First-principles data

According to PBE0-D3(BJ)//ωB97X-D3(BJ), gaseous IrH(acac)Cl (acac: acetylacetonate) has an ET − ES of 26.9 kJ/mol.
According to ωB97M-V//ωB97X-D3(BJ), gaseous WH2(CH3C(O)O)Cp has an ET − ES of 18.6 kJ/mol.